First-principles data

## Ba3SnP4 in Pnma
r2SCAN+rVV10 results
m_h* along b: 0.24 m₀
hole effective mass along the a axis: 0.91 m₀
effective hole mass along the crystallographic c axis: 2.1 m₀

## AgNiGaF6 in P-31c
r2SCAN+U results
ab-plane hole mass: 7.7 m₀
effective hole mass along the crystallographic c axis: 4.6 m₀

## ordered KSbTe0.5S1.5 in P1
r2SCAN+rVV10 results
hole effective mass along the a axis: 0.34 m₀
m_h* (16° from c*): 2.2 m₀
hole effective mass at 10° from the normal to the ac plane: 2.9 m₀

## C6H6AgN3O4 in P2_1/c
r2SCAN+rVV10 results
effective hole mass along the crystallographic c axis: 2.8 m₀
m_h* along b: 4.8 m₀

## YVO4 in P4/nbm
DFT-r2SCAN results
ab-plane hole mass: 2.8 m₀
effective hole mass along the crystallographic c axis: 16 m₀

## Tl3Zn2CrF9 in C2/m
r2SCAN+U results
valence-band hole effective mass at an angle of 2° to a: 2.4 m₀
m_h* along b: 10 m₀
m_h* (2° from c*): 29 m₀

## Tl2RuBr2F4 in P-1
DFT-r2SCAN results
hole effective mass at 28° from [110]: 4.3 m₀
effective mass of holes at 13° to the c-axis: 11 m₀
hole effective mass at 9° from [1−11]: 46 m₀

## KHgAuSe2 in P2/c
r2SCAN+rVV10 results
effective hole mass m_h along the reciprocal axis a*: 0.55 m₀
m_h* along b: 0.67 m₀
effective hole mass along the crystallographic c axis: 1.1 m₀

## Ag2TeBr6 in R-3
r2SCAN+rVV10 results
ab-plane hole mass: 2.3 m₀
effective hole mass along the crystallographic c axis: 3.5 m₀

## Li2HgNiF6 in P2_1/c
r2SCAN+U results
m_h* along b: 1.9 m₀
hole effective mass along the a axis: 1.9 m₀
m_h* (⊥ ab plane): 18 m₀

## Ca5PaN5 in C2/m
DFT-r2SCAN results
m_h* along b: 0.26 m₀

## BiSb7Te12 in C2/m
r2SCAN+rVV10 results
hole effective mass along the a axis: 0.099 m₀
m_h* along b: 0.10 m₀
m_h* (⊥ ab plane): 0.27 m₀

## C13H12Cl2O5 in P2_1
r2SCAN+rVV10 results
m_h* along b: 6.5 m₀

## Bi3RuO7 in C222_1
DFT-r2SCAN results
effective hole mass along the crystallographic c axis: 0.95 m₀
m_h* along b: 3.0 m₀
hole effective mass along the a axis: 3.9 m₀

## LiBaBi in P6_3/mmc
r2SCAN+rVV10 results
ab-plane hole mass: 0.51 m₀
effective hole mass along the crystallographic c axis: 0.22 m₀

## PdC10N2H8I2Cl2 in P-1
r2SCAN+rVV10 results
valence-band hole effective mass at an angle of 5° to a: 1.8 m₀
m_h* (6° from c*): 7.3 m₀
hole effective mass at 2° from the normal to the ac plane: 32 m₀